DFT results

PBEsol predicts that tetragonal CdPbSe2 [P4mm] (pressurized to 2 GPa) has a density of electronic states g(E) within roughly 0.2 eV on either side of the Fermi level of 0.189 states/eV per atom and a Fermi velocity averaged over the Fermi surface of 4.761 10⁵ m/s.